In4NiLa(112) in Cmcm was studied in RPBE, where its DFT-RPBE adsorption energy E_ads of N equals -0.38 eV. Y2Ge(10-10) in P-62m was studied in RPBE, where its DFT-RPBE adsorption energy E_ads of N equals -2.67 eV. η-Ni3Ti(0001) was studied in RPBE, where its DFT-RPBE adsorption energy E_ads of N equals -0.14 eV. Within RPBE, Heusler Ni2MgSb(110) is found to have a DFT-RPBE adsorption energy E_ads of N of 0.35 eV. Within RPBE, NdSbSe(100) in Pnma is found to have a DFT-RPBE adsorption energy E_ads of N of 2.26 eV. Within RPBE, InTb3S(103) in Pnma is found to have a DFT-RPBE adsorption energy E_ads of N of -2.26 eV. Heusler InZrCu2(110) was studied in RPBE, where its DFT-RPBE adsorption energy E_ads of N equals -1.59 eV. Within RPBE, Ga3PdEr2(20-1) in Cm (slab: large) is found to have a DFT-RPBE adsorption energy E_ads of N of -1.04 eV, a DFT-RPBE NH2 adsorption energy of -0.93 eV and a RPBE adsorption energy of N relative to that of NH2 of -0.12 eV.